{"formula": "Si dangling bond (backed by three O) with added Cl near the interface of nitrided SiO2 on Si(001)", "case": "5.9 Å from interface 1 on the amorphous SiO2 side", "xc": "HSE06", "remark": "one site in one model; the site was built around H, so may be tight; a lower structure may be missing; not checked against measurements", "ΔE_rxn for passivation (ref. molecular Cl2, EF at Si midgap, neg. = exothermic) [eV]": -2.37, "reaction energy ΔE of defect + HCl → passivated defect + 1/2 H2 (Fermi level at Si midgap, negative when exothermic) [eV]": -1.39}
{"formula": "Cl-decorated Ge dangling-bond defect (two Ge-Ge back bonds, one Ge-O back bond) close to the Ge(001)-HfO2 interface", "case": "0.3 Å deep in Ge, interface 2, bottom Ge(001)/HfO2 interface", "xc": "r2SCAN", "remark": "one site in one model; the site was built around H, so may be tight; a lower structure may be missing; not checked against measurements", "ΔE_rxn for passivation (ref. molecular Cl2, EF at Ge midgap, neg. = exothermic) [eV]": -0.81, "reaction energy ΔE of defect + HCl → passivated defect + 1/2 H2 (Fermi level at Ge midgap, negative when exothermic) [eV]": 0.15}
{"formula": "missing O atom with Cl added, near the boundary of amorphous SiO2 on amorphous InGaZnO4 (model 2)", "case": "6.6 Å from interface 1 on the amorphous InGaZnO4 side", "xc": "r2SCAN", "remark": "one site in one model; a nearby site is lower; a lower state of another sort isn't counted; a lower structure may be missing; not checked against measurements", "passivation reaction energy at the midgap Fermi level of amorphous InGaZnO4, chemical potential set by Cl2 molecules (negative if exothermic) [eV]": -2.10, "reaction energy of passivation by HCl with release of 1/2 H2, Fermi level at midgap of amorphous InGaZnO4 (negative = exothermic) [eV]": -1.13}
{"formula": "C dangling bond (backed by three C, a C on a Si site of the top layer) with added Cl near the interface of SiO2 on the polar faces of 4H-SiC (model 4)", "case": "depth 1.1 Å in the 4H-SiC, SiO2 on Si-face (0001), interface 1", "xc": "HSE06", "remark": "one site in one model; the site was built around H, so may be tight; a lower structure may be missing; not checked against measurements", "ΔE_pass (molecular Cl2 reference, EF at 4H-SiC midgap, negative if exothermic) [eV]": -1.09, "passivation reaction energy (negative if exothermic) from HCl, releasing 1/2 H2 (Fermi level at mid-gap of 4H-SiC) [eV]": -0.11}
{"formula": "oxygen vacancy with incorporated chlorine near the interface between amorphous Al2O3 and the amorphous InGaZnO4 beneath it", "case": "2.4 Å from interface 1 on the amorphous InGaZnO4 side", "xc": "HSE06", "remark": "one site in one model; a nearby site is lower; a lower state of another sort isn't counted; a lower structure may be missing; not checked against measurements", "passivation reaction energy at the midgap Fermi level of amorphous InGaZnO4, chemical potential set by Cl2 molecules (negative if exothermic) [eV]": -0.94, "reaction energy of passivation by HCl with release of 1/2 H2, Fermi level at midgap of amorphous InGaZnO4 (negative = exothermic) [eV]": 0.04}
{"formula": "oxygen vacancy with incorporated chlorine near the interface between amorphous HfO2 and the amorphous InGaZn4O7 beneath it", "case": "0.2 Å from interface 1 on the amorphous HfO2 side", "xc": "HSE06", "remark": "one site in one model; the defect moves or rebonds away from this site; a lower structure may be missing; not checked against measurements", "passivation reaction energy at the midgap Fermi level of amorphous InGaZn4O7, chemical potential set by Cl2 molecules (negative if exothermic) [eV]": 1.22, "reaction energy of passivation by HCl with release of 1/2 H2, Fermi level at midgap of amorphous InGaZn4O7 (negative = exothermic) [eV]": 2.20}
{"formula": "In dangling bond (backed by two As and one O) with added Cl near the interface of HfO2 on In-terminated InAs(001)", "case": "0.2 Å into InAs from interface 1 (cation-terminated top (001) face of InAs, in contact with HfO2)", "xc": "r2SCAN", "remark": "one site in one model; the site was built around H, so may be tight; a lower structure may be missing; the passivant also bonds to other atoms; not checked against measurements", "passivation energy ΔE_pass w.r.t. molecular Cl2 at EF − E_VBM = Eg/2 in InAs (< 0 if exothermic) [eV]": -1.54, "passivation reaction energy (negative if exothermic) from HCl, releasing 1/2 H2 (Fermi level at mid-gap of InAs) [eV]": -0.57}
{"formula": "chlorine-decorated oxygen vacancy close to the a-Al2O3/bixbyite-In2O3(001) interface", "case": "7.3 Å from interface 1, on the bixbyite In2O3 side", "xc": "HISS", "remark": "one site in one model; not checked against measurements", "reaction energy ΔE for passivation with a reservoir of Cl2 molecules and the Fermi level in the middle of the bixbyite In2O3 band gap (exothermic if ΔE < 0) [eV]": -0.32, "passivation reaction energy (negative if exothermic) from HCl, releasing 1/2 H2 (Fermi level at mid-gap of bixbyite In2O3) [eV]": 0.70}
{"formula": "an O vacancy with added Cl near the interface of amorphous HfO2 on amorphous In2O3", "case": "1.3 Å into the amorphous In2O3 from interface 1", "xc": "r2SCAN", "remark": "one site in one model; a nearby site is lower; a lower state of another sort isn't counted; a lower structure may be missing; not checked against measurements", "passivation reaction energy at the midgap Fermi level of amorphous In2O3, chemical potential set by Cl2 molecules (negative if exothermic) [eV]": 0.69, "reaction energy of passivation by HCl with release of 1/2 H2, Fermi level at midgap of amorphous In2O3 (negative = exothermic) [eV]": 1.66}